Calculated properties

Calculations on Ta₂Nb₃As₅ (space group C2/m, no. 12) with r²SCAN yield a mean distance from the As site to its 6 nearest neighbours of 2.709 Å. With PBE+D3(BJ), we obtain for AsTaBr₈ (space group P2/m, no. 10) a mean distance from the As site to its 6 nearest neighbours of 2.696 Å. Calculations on Li₂ScAsS₄ (space group C2/m, no. 12) with r²SCAN yield a mean distance from the As site to its 6 nearest neighbours of 2.570 Å. Calculations on YInGaAs₃ (space group C2/m, no. 12) with PBEsol yield a mean distance from the As site to its 6 nearest neighbours of 2.810 Å.